First-principles data

compound & space group & system & theory & result \\
\hline
monoclinic ZnSnSbP & Cc, monoclinic & - & r²SCAN & D$_{calc}$ 5.24 g/cm³; signed distance to the hull of all other phases (positive above) 27 meV atom⁻¹; cohesive energy 2.82 eV atom⁻¹ \\
Mg4TeSe2S & Pmn21 & temperature: 600, bands: hse06, carriers: holes, doping: 19 & strained cells' stresses (r²SCAN) & longitudinal modulus used as AMSET input 71 GPa \\